First-principles data

compound	system	functional	remark	result
slab model of the orthorhombic Pca21 ZrO2 (100) surface (free-standing, 6 cation layers)	c-polar, clean 1×2 slab cell, 1 Sn substituting Zr per 51 Å² cell, dopants in the top cation layer	r2SCAN+rVV10	not checked against measurements; the doped film is only metastable	average bond-vector change from doping in cation layer 1, counting from the doped side 0.12 Å; average bond-vector change from doping in cation layer 2, counting from the doped side 0.08 Å; average bond-vector change from doping in cation layer 3, counting from the doped side 0.02 Å; average bond-vector change from doping in cation layer 4, counting from the doped side 0.01 Å; average bond-vector change from doping in cation layer 5, counting from the doped side 0.01 Å; average bond-vector change from doping in cation layer 6, counting from the doped side 0.01 Å
free-standing HfO2 slab (parent phase: tetragonal P42/nmc, orientation: (101), cation layers: 6)	indexed on a 3.6 × 3.6 × 5.2 Å cell, with 2 H2O taken up on each face, doped with 2 Al for Hf and 1 O vacancy per 45 Å² cell, dopants in the outermost cation layer at the face with the lower vacuum level before doping	r2SCAN+rVV10	not checked against measurements; includes the doped film's leaving its phase; sensitive to the arrangement of H	mean change on doping in the bond vectors of cation layer 1, counted from the face with the higher vacuum level before doping 0.08 Å; mean change on doping in the bond vectors of cation layer 2, counted from the face with the higher vacuum level before doping 0.19 Å; mean change on doping in the bond vectors of cation layer 3, counted from the face with the higher vacuum level before doping 0.36 Å; mean change on doping in the bond vectors of cation layer 4, counted from the face with the higher vacuum level before doping 0.48 Å; mean change on doping in the bond vectors of cation layer 5, counted from the face with the higher vacuum level before doping 0.55 Å; mean change on doping in the bond vectors of cation layer 6, counted from the face with the higher vacuum level before doping 1.01 Å
slab model of the orthorhombic Pca21 ZrO2 (010) surface (free-standing, 6 cation layers)	c is the polar axis, 2×1 cell, bare, 1 Sr substituting Zr plus 1 missing O per 54 Å² cell, in the film's middle layers	r2SCAN+rVV10	not checked against measurements	layer-resolved mean bond-vector change on doping, cation layer 1 from either surface, face-averaged 0.20 Å; layer-resolved mean bond-vector change on doping, cation layer 2 from either surface, face-averaged 0.42 Å; layer-resolved mean bond-vector change on doping, cation layer 3 from either surface, face-averaged 0.42 Å
freestanding (001)-oriented antipolar Pbca Hf0.5Zr0.5O2 thin film with a thickness of 6 cation layers	(hkl) relative to a 10.0 Å × 5.2 Å × 5.1 Å cell, planes alternately Hf and Zr, adsorbate-free, 2 La on Hf sites with 1 V_O per 53 Å² cell, dopants one cation layer below the surface	r2SCAN+rVV10	not checked against measurements	average bond-vector change from doping in cation layer 1, counting from the doped side 0.96 Å; average bond-vector change from doping in cation layer 2, counting from the doped side 0.97 Å; average bond-vector change from doping in cation layer 3, counting from the doped side 0.36 Å; average bond-vector change from doping in cation layer 4, counting from the doped side 0.05 Å; average bond-vector change from doping in cation layer 5, counting from the doped side 0.02 Å; average bond-vector change from doping in cation layer 6, counting from the doped side 0.01 Å
free-standing rutile (P42/mnm) GeO2(110) slab with 6 cation layers	2×1 cell, bare, doped with 2 N for O and 1 O vacancy per 36 Å² cell, dopants in the middle layers	r2SCAN+rVV10	not checked against measurements	layer-resolved mean bond-vector change on doping, cation layer 1 from either surface, face-averaged 0.01 Å; layer-resolved mean bond-vector change on doping, cation layer 2 from either surface, face-averaged 0.03 Å; layer-resolved mean bond-vector change on doping, cation layer 3 from either surface, face-averaged 0.24 Å
freestanding (001)-oriented antipolar Pbca HfO2 thin film with a thickness of 6 cation layers	indexed to lattice parameters 10.0, 5.2 and 5.0 Å, clean slab, each 52 Å² surface cell containing 1 O vacancy and 2 Gd on second-cation-layer Hf sites	r2SCAN+rVV10	not checked against measurements; includes a move of the O vacancy to the surface	average bond-vector change from doping in cation layer 1, counting from the doped side 0.66 Å; average bond-vector change from doping in cation layer 2, counting from the doped side 0.55 Å; average bond-vector change from doping in cation layer 3, counting from the doped side 0.22 Å; average bond-vector change from doping in cation layer 4, counting from the doped side 0.04 Å; average bond-vector change from doping in cation layer 5, counting from the doped side 0.03 Å; average bond-vector change from doping in cation layer 6, counting from the doped side 0.02 Å
a free-standing (001) film of 6 cation layers cut from monoclinic (P21/c) ZrO2	2×1 cell, bare, doped with 1 Ce for Zr per 54 Å² cell, dopants in the middle layers	r2SCAN+rVV10	not checked against measurements	layer-resolved mean bond-vector change on doping, cation layer 1 from either surface, face-averaged 0.08 Å; layer-resolved mean bond-vector change on doping, cation layer 2 from either surface, face-averaged 0.12 Å; layer-resolved mean bond-vector change on doping, cation layer 3 from either surface, face-averaged 0.14 Å
unsupported 8-cation-layer slab model of the (01-12) surface of α-Al2O3 (corundum, R-3c)	2×2 periodicity, unpassivated, La substituted for Al at 1 per 97 Å² cell in cation layer 2 from the surface, orientation indexed to a = 4.8 Å, b = 4.8 Å, c = 13.0 Å	r2SCAN+rVV10	not checked against measurements	average bond-vector change from doping in cation layer 1, counting from the doped side 0.14 Å; average bond-vector change from doping in cation layer 2, counting from the doped side 0.18 Å; average bond-vector change from doping in cation layer 3, counting from the doped side 0.08 Å; average bond-vector change from doping in cation layer 4, counting from the doped side 0.05 Å; average bond-vector change from doping in cation layer 5, counting from the doped side 0.02 Å; average bond-vector change from doping in cation layer 6, counting from the doped side 0.01 Å
free-standing (-111) slab of monoclinic (P21/c) Hf0.5Zr0.5O2 with 6 cation layers	Hf/Zr alternating planes, bare surfaces, 2 Dy_Hf and 1 V_O per 44 Å² cell, dopants in the central layers	r2SCAN+rVV10	not checked against measurements	layer-resolved mean bond-vector change on doping, cation layer 1 from either surface, face-averaged 0.06 Å; layer-resolved mean bond-vector change on doping, cation layer 2 from either surface, face-averaged 0.09 Å; layer-resolved mean bond-vector change on doping, cation layer 3 from either surface, face-averaged 0.31 Å
free-standing (-111) slab of monoclinic (P21/c) Hf0.5Zr0.5O2 with 6 cation layers	Hf/Zr alternating planes, bare surfaces, 1 Sr_Hf and 1 V_O per 44 Å² cell, dopants in the central layers	r2SCAN+rVV10	not checked against measurements	layer-resolved mean bond-vector change on doping, cation layer 1 from either surface, face-averaged 0.07 Å; layer-resolved mean bond-vector change on doping, cation layer 2 from either surface, face-averaged 0.10 Å; layer-resolved mean bond-vector change on doping, cation layer 3 from either surface, face-averaged 0.34 Å
slab model of the orthorhombic Pca21 ZrO2 (001) surface (free-standing, 6 cation layers)	polar axis c, 1×2 cell, with 2 × (OH⁻ added on the positive face and H⁺ added on the negative face), doped with 1 La for Zr and 1 interstitial H per 53 Å² cell, dopants in the middle layers	r2SCAN+rVV10	not checked against measurements	mean doping-induced bond-vector change in cation layer 1 from the positive polar face 0.01 Å; mean doping-induced bond-vector change in cation layer 2 from the positive polar face 0.02 Å; mean doping-induced bond-vector change in cation layer 3 from the positive polar face 0.08 Å; mean doping-induced bond-vector change in cation layer 4 from the positive polar face 0.29 Å; mean doping-induced bond-vector change in cation layer 5 from the positive polar face 0.55 Å; mean doping-induced bond-vector change in cation layer 6 from the positive polar face 0.60 Å
free-standing ZrO2 slab (parent phase: tetragonal P42/nmc, orientation: (101), cation layers: 6)	indices based on a 3.6 × 3.6 × 5.2 Å cell, 2 H2O uptake on each face, 2 Y on the Zr sublattice with 1 O vacancy per 45 Å² cell, dopants in the innermost layers	r2SCAN+rVV10	not checked against measurements	layer-resolved mean bond-vector change on doping, cation layer 1 from either surface, face-averaged 0.08 Å; layer-resolved mean bond-vector change on doping, cation layer 2 from either surface, face-averaged 0.25 Å; layer-resolved mean bond-vector change on doping, cation layer 3 from either surface, face-averaged 0.23 Å